Computed values

N-terminated diamond(111) covered by ScIr / r2SCAN / interface energy 3.57 J/m²
monoclinic CuAl(001) on top of tetragonal BaTiO3(100) / r2SCAN+rVV10 (remark: this method failed a lab check: work of separation) / work of separation 2.32 J/m²
hexagonal BaAgP(0001) deposited on trigonal SnSe2(0001) / r2SCAN+rVV10 with HSE06 band edges / valence offset (film less substrate) 1.14 eV / conduction offset (film less substrate) 0.60 eV
cubic RuAl(100) on top of cubic GaN(100) / r2SCAN+rVV10 (remark: this method failed a lab check: work of separation) / work of separation 5.16 J/m²
BaCu on amorphous ZrO2 / r2SCAN (remark: a learned potential made the glass) / work function of the parted electrode 2.344 eV / unrelaxed work of separation 2.530 J/m²
GaN/Al0.6875Ga0.3125N, coherently strained to (0001)-oriented GaN / HSE06 with spin–orbit coupling (remark: this method failed a lab check: barrier for holes) / hole barrier from the first layer into the second 0.412 eV
ferroelectric orthorhombic HfO2(110) deposited on tetragonal AlGaAs2(100) [zincblende (110)] / r2SCAN+rVV10 with HSE06 band edges / valence offset (film less substrate) -3.43 eV / conduction offset (film less substrate) 0.86 eV
monoclinic Pt3Si(110) on top of MAX-phase Ti2AlN(0001) / r2SCAN+rVV10 / work of separation 5.41 J/m² / shortest distance across 2.46 Å / contact potential 0.65 eV